crystal & space group & system & functional & result \\
\hline
Ge$_2$SiN$_4$ & Pm & - & PET-OMat-S (machine-learned potential) & formation energy -0.4 eV/atom \\
Ga3AlPAs3 & Pm & - & PBEsol & mean distance from the Ga site to its 4 nearest neighbours 2.429 Å \\
GeSSe & P3m1 & - & rev-vdW-DF2 & volume 22 Å³/atom \\
InGa$_3$Al$_2$N$_6$ & Cm & +1% (001) biaxial strain & r2SCAN & lattice constant a 16.97 Å; lattice constant b 3.240 Å; lattice constant c 5.181 Å; density 5.386 g/cm³; mean distance to the nearest neighbour 1.935 Å; shortest distance from Ga to its first shell of neighbours 1.911 Å \\